Calculated properties

r²SCAN+rVV10//rev-vdW-DF2 predicts that the loss of one H atom from adsorbed CH$_{2}$CCHC to the Co/Si-terminated CoSi$_{2}$(110) surface, leaving CH$_{2}$CCC* and H* (remark: not checked against measurements) has a Δ$_{r}$E for separately adsorbed species of 0.39 eV.
rev-vdW-DF2 gives the reaction HCOOH* → COOH* + H* on Ru(0001) precovered with 1.3 cod per nm² (1.59 nm² cell, cod: 1,5-cyclooctadiene) (remark: not checked against measurements) a Δ$_{r}$E for separately adsorbed species of -0.98 eV.
RPBE//r²SCAN+rVV10 gives the etch step (*Ge)2(*GeF)SiF + F(g) → (*Ge)(*GeF)SiF2 + *Ge• (F• breaking the Si-Ge back bond, from the Si side) on Si$_{0.5}$Ge$_{0.5}$(100)(2×1) with one F per dimer atom (at a site where one Si atom starts bonded to F at 1.59, Ge at 2.38, Ge at 2.39, Ge at 2.46 Å, 1.22 nm² cell) (remark: not checked against measurements; its electronic state is in doubt; one random arrangement of the alloy) an energy change from the separated reactants to the product of -3.76 eV.
RPBE//rev-vdW-DF2 gives the reaction Mo(PF3)* → Mo* + PF3* on Si-terminated hexagonal MoSi2(10-11) (remark: this method puts whole depositions too far uphill) a Δ$_{r}$E for separately adsorbed species of 0.48 eV.